DFT results

Calculations on Sc<sub>5</sub>Co<sub>2</sub>Au intermetallic (space group Fmmm) with GAM yield an average DOS within approximately ±0.4 eV of the Fermi level of 1.162 states/eV per atom.
Calculations on Te substituting for S (site 2 of 8) in MoVSn2S8 (space group P3m1) (1 in 32) with mBEEF yield an average DOS within approximately ±0.4 eV of the Fermi level of 0.212 states/eV per atom, a net magnetic moment of the simulation cell (spin only) of 4.734 μB and a largest on-site spin moment of 1.463 μB.
Calculations on Li incorporated on the Sn sublattice (Li<sub>Sn</sub>) in Cu3Au-type Pt<sub>3</sub>Sn (substituted fraction x = 1/8) with DFT (PBEsol) yield an average DOS within approximately ±0.4 eV of the Fermi level of 0.444 states/eV per atom.
Calculations on Hf incorporated on the Sc sublattice (Hf<sub>Sc</sub>) (site 2 of 2) in scandium sulfide Sc<sub>3</sub>S<sub>4</sub> (space group Cmmm) (substituted fraction x = 1/12) with DFT (PBEsol) yield an average DOS within approximately ±0.4 eV of the Fermi level of 0.297 states/eV per atom.
Calculations on SrLa2Al2Ge4 (space group Cm) with DFT (r2SCAN) yield an average DOS within approximately ±0.4 eV of the Fermi level of 0.443 states/eV per atom and a Sr<sub>3</sub>Al<sub>2</sub>Ge<sub>4</sub>–La<sub>3</sub>Al<sub>2</sub>Ge<sub>4</sub> mixing energy (C2/m endmembers as reference) of 30.59 meV/atom.
With DFT (PBEsol), we obtain for Pt incorporated on the Pd sublattice (Pt<sub>Pd</sub>) (site 2 of 2) in Zr<sub>8</sub>RhPd<sub>3</sub> intermetallic (space group P4/mmm) (substituted fraction x = 1/12) an average DOS within approximately ±0.4 eV of the Fermi level of 0.750 states/eV per atom.
With SG4, we obtain for Ca<sub>2</sub>Mg<sub>3</sub>Zn intermetallic (space group P6<sub>3</sub>/mmc) an average DOS within approximately ±0.4 eV of the Fermi level of 0.592 states/eV per atom.
Calculations on the potassium scandium tantalum oxide K<sub>3</sub>ScTa<sub>2</sub>O<sub>9</sub> (space group P-3m1) with AM05 yield an average DOS within approximately ±0.4 eV of the Fermi level of 0.574 states/eV per atom.
With mBEEF, we obtain for B substituting for C in Ti3AlC2 (space group P63/mmc) (1 in 16) an average DOS within approximately ±0.4 eV of the Fermi level of 0.305 states/eV per atom.
With hybrid DFT (HSE06), we obtain for Y<sub>8</sub>CP<sub>3</sub>S<sub>4</sub> (space group R-3m) an average DOS within approximately ±0.4 eV of the Fermi level of 0.237 states/eV per atom.
With rev-vdW-DF2, we obtain for a neutral vacancy on the Pt sublattice (V<sub>Pt</sub>) in Ta<sub>4</sub>FePt intermetallic (space group P4/mcc) (24-site supercell) an average DOS within approximately ±0.4 eV of the Fermi level of 1.012 states/eV per atom.
With r2SCAN+rVV10+SOC, we obtain for the point defect In_W in NbTe4W (space group No. 164) (1 in 6) an average DOS within approximately ±0.4 eV of the Fermi level of 0.615 states/eV per atom.